Calculated properties

1. hafnium tantalum carbide (HfTa2C2) (space group Immm, No. 71): PBEsol DOS near E_F (about ±0.2 eV) 0.302 states/eV per atom, G_Hill 145.1 GPa, VRH Young's modulus 360.0 GPa, Poisson's ratio ν_H in the Hill approximation 0.241, polycrystalline P-wave velocity 5.522 km s⁻¹, shear sound speed (polycrystalline) 3.227 km s⁻¹
2. intermetallic ScAuZnAl (space group F-43m, No. 216): r2SCAN volume 17 Å^3/atom
3. CsGeO6I (space group P312, No. 149), neutral lithium at an interstitial site (Li_i), simulation box of 27 atoms: r2SCAN total spin magnetic moment of the cell 1 Bohr magnetons, largest local magnetic moment (spin contribution) 0.135 Bohr magnetons
4. Sc5SiSe4 (space group I4/m), (100) surface, 4.3 Å film: HSEsol DOS near E_F (about ±0.2 eV) 0.320 states/eV per atom